1. Nb$_4$Ru$_5$Zn (space group No. 123), neutral antisite Nb on the Ru sublattice (next to 8 Nb and 6 Ru), periodic cell with 40 atoms: r²SCAN average displacement of first-nearest-neighbor atoms away from the defect site 0.004 angstrom, maximum change in position of a host atom 0.071 angstrom
2. Sr$_2$Rh$_4$PdSb$_3$ (space group No. 115), neutral Sb vacancy (4-fold site), periodic cell with 30 atoms: r²SCAN average displacement of first-nearest-neighbor atoms away from the defect site 0.039 angstrom, maximum change in position of a host atom 0.106 angstrom
3. CaCuAs (space group No. 187), neutral As vacancy, periodic cell with 24 atoms: r²SCAN average displacement of first-nearest-neighbor atoms away from the defect site 0.107 angstrom, maximum change in position of a host atom 0.107 angstrom
4. YAgS$_2$ (space group No. 12), neutral Ag vacancy, periodic cell with 32 atoms: r²SCAN average displacement of first-nearest-neighbor atoms away from the defect site -0.041 angstrom, maximum change in position of a host atom 0.256 angstrom
5. ZrSb (space group No. 63), neutral Sb vacancy (9-fold site), periodic cell with 36 atoms: r²SCAN average displacement of first-nearest-neighbor atoms away from the defect site 0.009 angstrom, maximum change in position of a host atom 0.307 angstrom
6. FeCoNi$_2$ (space group No. 123), neutral Co vacancy, periodic cell with 32 atoms: GGA-PBEsol average displacement of first-nearest-neighbor atoms away from the defect site -0.015 angstrom, maximum change in position of a host atom 0.054 angstrom
7. Ga$_3$Al$_3$AsSb$_5$ (space group No. 6), neutral antisite Sb on the Al sublattice (next to 1 As and 3 Sb), periodic cell with 24 atoms: GGA-PBEsol average displacement of first-nearest-neighbor atoms away from the defect site 0.241 angstrom, maximum change in position of a host atom 0.284 angstrom
8. Hf2Se3Te (space group Pm), neutral Se-on-Te antisite, 24-atom cell: r²SCAN+D3(BJ) average displacement of first-nearest-neighbor atoms away from the defect site -0.036 angstrom, maximum change in position of a host atom 0.038 angstrom
9. ScZr$_4$Se$_8$ (space group No. 166), neutral Se vacancy (4-fold site), periodic cell with 26 atoms: r²SCAN average displacement of first-nearest-neighbor atoms away from the defect site -0.019 angstrom, maximum change in position of a host atom 0.101 angstrom
10. MgAu$_8$Ga$_2$ (space group No. 2), neutral antisite Ga on the Au sublattice (site 4 of 4), periodic cell with 33 atoms: r²SCAN average displacement of first-nearest-neighbor atoms away from the defect site -0.005 angstrom, maximum change in position of a host atom 0.573 angstrom
11. Ba3NbTi2O9 (space group P-3m1), neutral Nb-on-Ba antisite (site 1 of 2), 30-atom cell: r²SCAN average displacement of first-nearest-neighbor atoms away from the defect site -0.018 angstrom, maximum change in position of a host atom 0.620 angstrom
12. Mg$_4$In$_2$N (space group No. 141), neutral In vacancy, periodic cell with 28 atoms: r²SCAN average displacement of first-nearest-neighbor atoms away from the defect site -0.013 angstrom, maximum change in position of a host atom 0.182 angstrom
13. La$_2$YPt$_2$ (space group No. 127), neutral antisite Y on the Pt sublattice, periodic cell with 30 atoms: r²SCAN average displacement of first-nearest-neighbor atoms away from the defect site 0.176 angstrom, maximum change in position of a host atom 0.237 angstrom
14. ZrTiGe2O8 (space group Cm), neutral O vacancy (site 1 of 8), 36-atom cell: GGA-PBEsol average displacement of first-nearest-neighbor atoms away from the defect site -0.095 angstrom, maximum change in position of a host atom 0.227 angstrom
15. MgHf$_3$Pd$_4$ (space group No. 123), neutral Hf vacancy (site 3 of 3), periodic cell with 32 atoms: r²SCAN average displacement of first-nearest-neighbor atoms away from the defect site 0.160 angstrom, maximum change in position of a host atom 0.166 angstrom
16. GaAl$_3$P$_3$As (space group No. 38), neutral antisite As on the Al sublattice (next to 4 P), periodic cell with 32 atoms: r²SCAN average displacement of first-nearest-neighbor atoms away from the defect site 0.137 angstrom, maximum change in position of a host atom 0.143 angstrom
17. In$_4$P$_2$AsSb (space group No. 156), neutral antisite Sb on the In sublattice (next to 1 As and 3 Sb), periodic cell with 32 atoms: r²SCAN average displacement of first-nearest-neighbor atoms away from the defect site 0.099 angstrom, maximum change in position of a host atom 0.439 angstrom
18. Cd2SSe (space group Cm), neutral Cd vacancy (site 2 of 4), 32-atom cell: r²SCAN average displacement of first-nearest-neighbor atoms away from the defect site -0.050 angstrom, maximum change in position of a host atom 0.201 angstrom
19. TlCuHfSe$_3$ (space group No. 63), neutral Tl vacancy, periodic cell with 36 atoms: r²SCAN average displacement of first-nearest-neighbor atoms away from the defect site -0.021 angstrom, maximum change in position of a host atom 0.150 angstrom
20. BaCrNiAs2 (space group I-4m2), neutral Cr vacancy, 25-atom cell: GGA-PBEsol average displacement of first-nearest-neighbor atoms away from the defect site -0.124 angstrom, maximum change in position of a host atom 0.171 angstrom
21. Pt$_2$Pd$_9$Ag (space group No. 123), neutral Pt vacancy, periodic cell with 24 atoms: r²SCAN average displacement of first-nearest-neighbor atoms away from the defect site -0.032 angstrom, maximum change in position of a host atom 0.056 angstrom
22. LiTaRuSi (space group No. 216), neutral antisite Si on the Ru sublattice, periodic cell with 32 atoms: r²SCAN average displacement of first-nearest-neighbor atoms away from the defect site -0.020 angstrom, maximum change in position of a host atom 0.049 angstrom
23. BaLa$_5$S$_8$ (space group No. 82), neutral La vacancy (site 1 of 2), periodic cell with 28 atoms: r²SCAN average displacement of first-nearest-neighbor atoms away from the defect site 0.146 angstrom, maximum change in position of a host atom 0.172 angstrom
24. LaRuIn5 (space group P4/mmm), neutral In-on-Ru antisite, 28-atom cell: r²SCAN average displacement of first-nearest-neighbor atoms away from the defect site 0.157 angstrom, maximum change in position of a host atom 0.158 angstrom